First-principles data

Task: estimate the DD-r2SCAN result for C on O's site in α-quartz SiO2 in P3221 (net spin 2 μB at charge 0 and 1 μB at charge -1) (remark: such values missed their lab check).
Answer: FWHM at 0 K of the luminescence from electron capture by a centre of charge 0 0.69 eV and luminescence band width at 0 K for capture of a hole by the defect with charge -1 0.69 eV

Task: estimate the r2SCAN result for oxygen vacancy occupied by one hydrogen atom in low-density amorphous InGaZnO4 (ρ = 5.24 g/cm³) (H sitting 1.58 Å from the Ga it is bonded to, first O neighbour of H at 2.77 Å, defect in the +1 charge state) (remark: a learned potential made the glass; this method's wavenumbers just missed their lab check).
Answer: highest harmonic wavenumber of H 1842 cm⁻¹ and H Bader charge -0.40 e